{"formula": "bare monoclinic WO3(001)", "case": "ordered monolayer of the thiol C10H5F17S (R-SH → RS* + H*, R = 1H,1H,2H,2H-perfluorodecyl, H* on a surface anion)", "xc": "optB88-vdW on rev-vdW-DF2 geometries", "remark": "this kind of calculation missed its lab check; at one density or more, protons moved, so the layer isn't quite the equation's product", "grafting density σ with the lower energy per molecule (tested at 1.84 and 3.69) [molecules/nm²]": 3.69}
{"formula": "adsorbate-free monoclinic HfO2(001) surface", "case": "ordered monolayer of the thiol C18H38S (R-SH → RS* + H*, R = octadecyl, H* on a surface anion)", "xc": "optB88-vdW on rev-vdW-DF2 geometries", "remark": "this kind of calculation missed its lab check; at one density or more, includes a rearrangement of the surface", "grafting density σ with the lower energy per molecule (tested at 2.53 and 3.79) [molecules/nm²]": 3.79}
{"formula": "clean Mo(110) single-crystal surface", "case": "ordered monolayer of the carboxylic acid C12H24O2 (R-COOH → RCOO* + ½ H2, R = undecyl)", "xc": "optB88-vdW on rev-vdW-DF2 geometries", "remark": "this kind of calculation missed its lab check; at one density or more, a carboxylate has bent over, and binds through its carbon too", "most stable coverage by energy per molecule (among 3.58, 4.09 and 4.77) [molecules/nm²]": 3.58}
{"formula": "clean Co(0001) single-crystal surface", "case": "ordered monolayer of the carboxylic acid C9H18O2 (R-COOH → RCOO* + ½ H2, R = octyl)", "xc": "r²SCAN+rVV10 on rev-vdW-DF2 geometries", "remark": "this kind of calculation missed its lab check", "most stable coverage by energy per molecule (among 3.81, 4.76 and 5.44) [molecules/nm²]": 4.76}